First-principles data

the TiCl2(a) + H(a) → TiCl(a) + HCl(a) step on the Si termination of TiSi(210) (axis lengths b < c < a) was studied in RPBE//rev-vdW-DF2 (remark: a stray imaginary mode, so a lower structure may lie near; no saddle was found on the path), where its E_max(proposed path) − ΣE(separately adsorbed reactants) equals 2.36 eV.
Within optB88-vdW//rev-vdW-DF2, the step ScBr* + H* → Sc* + HBr* on the Al/Sc-terminated Al3Sc(111) surface (remark: the same calculation in rev-vdW-DF2 missed its lab check; no saddle, and the path may rise further) is found to have an E_max(proposed path) − ΣE(separately adsorbed reactants) of 3.08 eV.
the reaction Ru(cymene)* + O* → Ru(cyclo[C(CH(CH3)2)CHCHC(CH2)CHCH])* + OH* on Ru(0001) (cymene: p-cymene) was studied in RPBE//rev-vdW-DF2 (remark: no saddle, and the path may rise further), where its E_max(proposed path) − ΣE(separately adsorbed reactants) equals 1.48 eV.
Within RPBE//rev-vdW-DF2, the reaction CuI* + BH2* → Cu* + BH2I* on Cu(111) (remark: no saddle was found on the path; a reactant or product has no intact minimum) is found to have an E_max(proposed path) − ΣE(separately adsorbed reactants) of 0.30 eV.
Within rev-vdW-DF2, I* + H2O* → OH* + HI* on Si-terminated NiSi2(111) (remark: this method missed its lab check; a lower minimum lies just before the saddle; no saddle was found on the path; the top lies below the separated reactants or products) is found to have an E_max(proposed path) − ΣE(separately adsorbed reactants) of 0.17 eV.
the reaction ScI3* + H* → ScI2* + HI* on Sc/Si-terminated ScSi(010) (axes c < a < b) was studied in optB88-vdW//rev-vdW-DF2 (remark: the same calculation in rev-vdW-DF2 missed its lab check; close to its periodic image, so may depend on the cell's size; no saddle, and the path may rise further; the top lies below the separated reactants or products), where its E_max(proposed path) − ΣE(separately adsorbed reactants) equals 2.84 eV.
Within optB88-vdW//rev-vdW-DF2, the elementary step MoO2Br2* + H* → MoO2Br* + HBr* on Mo(111) (remark: the same calculation in rev-vdW-DF2 missed its lab check; probably too high; no saddle, and the path may rise further) is found to have an E_max(proposed path) − ΣE(separately adsorbed reactants) of 2.33 eV.
the reaction TiHCpCl2* + H* → TiCpCl2* + H2* on Al-terminated Al3Ti(110) was studied in r2SCAN+rVV10//rev-vdW-DF2 (remark: the same calculation in rev-vdW-DF2 missed its lab check; may include the slab's own magnetism; no saddle, and the path may rise further), where its E_max(proposed path) − ΣE(separately adsorbed reactants) equals 0.78 eV.
Within optB88-vdW//rev-vdW-DF2, the reaction HCl* + O* → OH* + Cl* on Al-terminated θ-CuAl2(001) (remark: the same calculation in rev-vdW-DF2 missed its lab check; no saddle, as the path falls straight to the products; the top lies below the separated reactants or products) is found to have an E_max(proposed path) − ΣE(separately adsorbed reactants) of -0.10 eV.
Within optB88-vdW//rev-vdW-DF2, the reaction H2* + F* → HF* + H* on Ir(111) (remark: the same calculation in rev-vdW-DF2 missed its lab check; a stray imaginary mode, so a lower structure may lie near; no saddle was found on the path) is found to have an E_max(proposed path) − ΣE(separately adsorbed reactants) of 0.00 eV.
Within rev-vdW-DF2, the reaction HBr* + O* → OH* + Br* on Mo/N-terminated β-Mo2N(001) (remark: this method missed its lab check; no saddle, as the path falls straight to the products) is found to have an E_max(proposed path) − ΣE(separately adsorbed reactants) of 0.10 eV.
Within RPBE//rev-vdW-DF2, the reaction AlH3* + RhCl3* → AlH3Cl* + RhCl2* on Al/Rh-terminated RhAl(110) (remark: no saddle, as the path falls straight to the products) is found to have an E_max(proposed path) − ΣE(separately adsorbed reactants) of 0.04 eV.
the Langmuir–Hinshelwood step MoI* + H* → Mo* + HI* on Si-terminated Mo3Si(110) was studied in RPBE//rev-vdW-DF2 (remark: probably too high; no saddle, and the path may rise further), where its E_max(proposed path) − ΣE(separately adsorbed reactants) equals 1.87 eV.
the elementary step WO2Cl2* + H* → WO2Cl* + HCl* on W(110) was studied in r2SCAN+rVV10//rev-vdW-DF2 (remark: the same calculation in rev-vdW-DF2 missed its lab check; a pose with a barely broken bond is lower; probably too high; no saddle, and the path may rise further), where its E_max(proposed path) − ΣE(separately adsorbed reactants) equals 2.33 eV.
Within RPBE//rev-vdW-DF2, the Al(C2H5)3 + IrCl(CO)3 → Al(C2H5)3Cl + Ir(CO)3 reaction with all species adsorbed on Al/Ir-terminated IrAl(110) (remark: a bond is so stretched that an adsorbate may be little more than its pieces; the barrier may be far too high, as the path may not begin at the reactant's lowest pose; no saddle was found on the path) is found to have an E_max(proposed path) − ΣE(separately adsorbed reactants) of 0.68 eV.
Within optB88-vdW//rev-vdW-DF2, the reaction TiI* + H* → Ti* + HI* on Al-terminated γ-TiAl(110) (remark: the same calculation in rev-vdW-DF2 missed its lab check; no saddle was found on the path; the top lies below the separated reactants or products) is found to have an E_max(proposed path) − ΣE(separately adsorbed reactants) of 2.55 eV.